{"compound": "HF(ads) on Al₃Ti(110) with Al termination", "method": "optB88-vdW//rev-vdW-DF2", "remark": "the same calculation in rev-vdW-DF2 missed its lab check", "adsorption energy (negative values indicate binding) [eV]": -0.27}
{"compound": "MeNH2 adsorbed on bare Ir(111)", "system": "molecular adsorption, coverage 0.98 nm⁻²", "method": "RPBE", "remark": "the same calculation in r2SCAN+rVV10 missed its lab check", "E_ads (negative for stable adsorption) [eV]": -0.76}
{"compound": "SiMe2(OMe)2 adsorbed on α-cristobalite SiO2(101) with 4.9 single silanols per nm²", "system": "molecular adsorption, coverage 0.61 nm⁻²", "method": "r2SCAN+rVV10", "remark": "this method missed its lab check", "E_ads (negative for stable adsorption) [eV]": -1.06}
{"compound": "acetylacetone (enol) adsorbed on hydroxylated α-Al2O3(0001), with 15.3 bridging OH per nm²", "system": "molecular adsorption, coverage 0.73 nm⁻²", "method": "ωB97M-V//r2SCAN+rVV10", "remark": "not checked against measurements", "E_ads (negative for stable adsorption) [eV]": -0.88}
{"compound": "N₂ adsorbed on CO-precovered Ru(0001) with 7.9 CO per nm²", "system": "supercell area of 1.02 nm²", "method": "r2SCAN+rVV10//rev-vdW-DF2", "remark": "the same calculation in rev-vdW-DF2 missed its lab check on clean surfaces", "adsorption energy (negative values indicate binding) [eV]": -0.63, "E_ads − E_ads(clean surface), positive if weaker [eV]": 0.21}
{"compound": "SiH₂Cl₂ adsorbed on fluorinated anatase TiO₂(101), with 5.2 terminal F and 5.2 bridging F per nm²", "system": "molecular adsorption, coverage 0.86 nm⁻²", "method": "ωB97M-V//r2SCAN+rVV10", "remark": "not checked against measurements", "E_ads (negative for stable adsorption) [eV]": -0.36}
{"compound": "Si₀.₅Ge₀.₅(100)-(2×1) with H-capped dimers (one H per dimer atom) and adsorbed BCl₃", "system": "molecular adsorption, coverage 0.82 nm⁻²", "method": "ωB97M-V//r2SCAN+rVV10", "remark": "not checked against measurements; one random arrangement of the alloy", "E_ads (negative for stable adsorption) [eV]": -0.36}
{"compound": "(benzene)(1,3-cyclohexadiene)ruthenium adsorbed on diamond(100)-(2×1), with one H on each dimer atom", "system": "coverage 0.99 per nm², intact", "method": "ωB97M-V//r2SCAN+rVV10", "remark": "not checked against measurements", "E_ads (negative for stable adsorption) [eV]": -0.70}
{"compound": "Ti(NMe2)4 adsorbed on AlN(0001), with NH2 on three in four of the top Al atoms and NH3 on the rest", "system": "molecular adsorption, coverage 1.00 nm⁻²", "method": "rev-vdW-DF2//r2SCAN+rVV10", "remark": "not checked against measurements; the slab has an unscreened polarization field", "E_ads (negative for stable adsorption) [eV]": -0.62}
{"compound": "phenol adsorbed on β-Si3N4(0001) with 6.0 NH2 and 6.0 NH per nm²", "system": "molecular adsorption, coverage 0.67 nm⁻²", "method": "r2SCAN+rVV10", "remark": "not checked against measurements", "E_ads (negative for stable adsorption) [eV]": -0.78}
{"compound": "Co(iPr-dad)2 adsorbed on Si-terminated CoSi2(111) precovered with 4.0 I per nm²", "system": "1.49 nm² cell, iPr-dad: 1,4-diisopropyl-1,4-diazabutadiene", "method": "rev-vdW-DF2", "remark": "this method missed its lab check on clean surfaces", "adsorption energy (negative values indicate binding) [eV]": -1.31, "E_ads − E_ads(clean surface), positive if weaker [eV]": 0.19}
{"compound": "HCOOH/Si(100)-(2×1)-Cl (one Cl bonded to each dimer atom)", "system": "molecular adsorption, coverage 0.85 nm⁻²", "method": "HSE06-D3//r2SCAN+rVV10", "remark": "not checked against measurements; at best metastable, as a reacted form is lower in r2SCAN+rVV10", "E_ads (negative for stable adsorption) [eV]": -0.20}